Simulation summary

- SiO2 glass, reaction Si-O + HCl → Si-Cl + H-O of one molecule with one Si-O bond, for one 1.63 Å Si–O bond selected for low product energy, attacked Si coordinated by 4 O, leaving O by 2 Si, Si–O–Si angle 143°: rev-vdW-DF2 on r2SCAN+rVV10 geometries (remark: the same calculation in r2SCAN+rVV10 missed its lab check on reaction energies; a learned potential made the glass) Δ_rE relative to the infinitely separated molecule and glass, negative if exoergic -0.27 eV
- SiI2OCH3_ads → SiIOCH3_ads + I_ads on silicon-terminated TaSi2(10-12): optB88-vdW//rev-vdW-DF2 (remark: not checked against measurements; a pose with a barely broken bond is lower; the surface itself rearranges) reaction energy with each species adsorbed separately -0.32 eV
- hydroxylated alpha-Al2O3 (0001) surface with 15.3 bridging OH groups per square nanometre, reaction O-AlMe(OiPr)* → O-AlHMe* + Me2C=O (β-hydride elimination; following O-H* + AlMe2(OiPr) → O-AlMe(OiPr)* + CH4; the grafted Al is bonded to one O and one OH of the surface), in-plane supercell area 1.37 nm²: RPBE//r2SCAN+rVV10 (remark: not checked against measurements) overall reaction energy, products separated 1.62 eV, pre-desorption reaction energy (to adsorbed products) 1.60 eV, ΔE_des of the gaseous product 0.02 eV
- the reaction CH3CCCCH3* → CH3CC* + CH3C* on Al/Ni-terminated NiAl(110): RPBE//rev-vdW-DF2 (remark: not checked against measurements) reaction energy with each species adsorbed separately 0.33 eV
- reaction Ta(N(CH3)2)3(NH2)* + H* → Ta(N(CH3)2)2(NH2)* + HN(CH3)2* on N-terminated ε-TaN(10-11): RPBE//rev-vdW-DF2 (remark: this method puts whole depositions too far uphill) reaction energy with each species adsorbed separately -0.21 eV
- OH-terminated amorphous HfO2 (6.7 OH nm⁻²), reaction Hf(NMe2)4 → HfC8H24N4(H)* (in which the surface's O-H bond parts, with what it took from the surface in brackets; Hf(NMe2)4 = tetrakis(dimethylamido)hafnium) at a full inhibitor layer of 1,3-dimethylimidazol-2-ylidene (bound by IMe + H* → C5H9N2*; 0.8 per nm²), in-plane cell area 1.19 nm²: r2SCAN+rVV10 (remark: not checked against measurements; one patch of a glass that a learned potential made; other bonds change too) reaction energy from the separated reactants to the adsorbed products -2.46 eV
- the reaction SiCl2N(CH3)2* → SiClN(CH3)2* + Cl* on Co/Si-terminated CoSi(100): RPBE//rev-vdW-DF2 (remark: not checked against measurements) reaction energy with each species adsorbed separately 0.24 eV
- reaction MoI2* + H* → MoI* + HI* on the Mo(110) surface: r2SCAN+rVV10//rev-vdW-DF2 (remark: this method puts whole depositions too far uphill; a bond is so stretched that an adsorbate may be little more than its pieces) reaction energy with each species adsorbed separately 2.58 eV
- iPr-amd* + NH3* → HiPr-amd* + NH2* on the Cu(111) surface, HiPr-amd: N,N'-diisopropylacetamidine, iPr-amd: N,N'-diisopropylacetamidinate: RPBE//rev-vdW-DF2 (remark: not checked against measurements) reaction energy with each species adsorbed separately 0.16 eV
- the reaction SiH3N(CH3)2* → SiH2N(CH3)2* + H* on Ru/Si-terminated CsCl-type RuSi(110): r2SCAN+rVV10//rev-vdW-DF2 (remark: not checked against measurements) reaction energy with each species adsorbed separately -0.03 eV
- surface reaction CH3N(C)CH_ads → CH3NCH_ads + C_ads over Rh(111): RPBE//rev-vdW-DF2 (remark: not checked against measurements) reaction energy with each species adsorbed separately -0.26 eV
- Si(100)-(2×1) slab fully F-capped at the dimers, one F per dimer atom, etch step (*Si)GeF3 + F(g) → *Si• + GeF4(g) (F• breaking the last Ge-Si back bond, from the Ge side; once the site has reacted with 2 F2; Ge in place of the reacting Si atom), 1.18 nm² slab cell: r2SCAN+rVV10 (remark: not checked against measurements) reaction energy ΔE = E(separated products) − E(separated reactants) -2.71 eV
- HCN* → CH* + N* on Ir(111) at a CH precoverage of 5.8 nm⁻², slab cell with a surface area of 1.03 nm²: RPBE//rev-vdW-DF2 (remark: not checked against measurements) reaction energy with each species adsorbed separately -0.42 eV
- the reaction Ru(CH3NC(CH3)NCH2)(Me-amd)* → Ru(Me-amd)* + CH3NC(CH3)NCH2* on Al-terminated RuAl(100), Me-amd: N,N'-dimethylacetamidinate: RPBE//rev-vdW-DF2 (remark: this method puts whole depositions too far uphill) reaction energy with each species adsorbed separately -0.01 eV
- amorphous Si3N4 with 4.3×10¹⁴ cm⁻² NH2 and 4.3×10¹⁴ cm⁻² NH, reaction [C5H7O2]* + Mo(MeCp)(CO)2(NO) → [C5H7O2]Mo(MeCp)(CO)(NO)* + CO (Mo(MeCp)(CO)2(NO) = dicarbonyl(methylcyclopentadienyl)(nitrosyl)molybdenum) at a full inhibitor layer of acetylacetone (enol) (bound by Hacac + NH2* → C5H7O2* + NH3; 3.4 per nm²), less one molecule per cell,, in-plane cell area 1.16 nm²: ωB97M-V//r2SCAN+rVV10 (remark: not checked against measurements; its edge-sharing tetrahedra may be unusually reactive; one patch of a glass that a learned potential made; the slab has a lower form) reaction energy from the separated reactants to the adsorbed products -0.03 eV, net reaction energy with reactants and products at infinite separation 0.27 eV
- hydrogenated amorphous silicon carbonitride (SiCN:H) with 21% H (modelled as Si46N32C26H28), reaction Si-N + NH3 → Si-NH2 + H-N of one molecule with one Si-N bond, lowest found in a search over such bonds: r2SCAN+rVV10 (remark: this method missed its lab check on reaction energies; the glass is a bond-switching model; this glass's gap and easiest reactions may be those of defects) Δ_rE relative to the infinitely separated molecule and glass, negative if exoergic -1.17 eV
- cleavage of Al(CH3)Br2* into AlBr2* and CH3* on γ-TiAl(110) terminated by Al: r2SCAN+rVV10//rev-vdW-DF2 (remark: this method puts whole depositions too far uphill; the slab's lower magnetic state isn't used) reaction energy with each species adsorbed separately 0.30 eV
- the reaction SiH2N(CH3)2* → SiHN(CH3)2* + H* on Si-terminated NbSi2(10-12): RPBE//rev-vdW-DF2 (remark: not checked against measurements) reaction energy with each species adsorbed separately -0.05 eV
- splitting of Mo(CO)3* into Mo(CO)2* and CO* on the Mo3Si(110) surface with silicon as the outermost layer: optB88-vdW//rev-vdW-DF2 (remark: this method puts whole depositions too far uphill) reaction energy with each species adsorbed separately 0.25 eV
- clean β2(2×4) reconstruction of GaAs(001), reaction H2S(g) → SH* + H* (dissociative adsorption) at the two atoms of one dimer (bare As and bare As), top-layer dimer, 2.55 nm² cell: r2SCAN+rVV10 (remark: not checked against measurements) energy of the product relative to the separated reactants 0.31 eV
- splitting of chemisorbed SiClF2 into adsorbed SiF2 and a chlorine adatom on Si-terminated C54-type TiSi2(111): optB88-vdW//rev-vdW-DF2 (remark: not checked against measurements) reaction energy with each species adsorbed separately 0.26 eV
- CHCHCHCHC* dissociation into CHCHCH* and CHC* on the Al/Ir-terminated IrAl(110) surface: optB88-vdW//rev-vdW-DF2 (remark: not checked against measurements) reaction energy with each species adsorbed separately -0.08 eV
- *CCH2OH → *CCHOH + *H over Ru(0001): r2SCAN+rVV10//rev-vdW-DF2 (remark: not checked against measurements) reaction energy with each species adsorbed separately -0.45 eV
- Si4O5N2 glass, reaction Si-N + NH3 → Si-NH2 + H-N of one molecule with one Si-N bond, at one 1.84 Å bond picked for a low transition state and for a low product, with the attacked Si bonded to 3 O and 1 N, and the leaving N to 3 Si at angles of 110° and 142° to the bond: rev-vdW-DF2 on r2SCAN+rVV10 geometries (remark: the same calculation in r2SCAN+rVV10 missed its lab check on reaction energies; a learned potential made the glass; the molecule falls apart with no barrier) Δ_rE relative to the infinitely separated molecule and glass, negative if exoergic -1.43 eV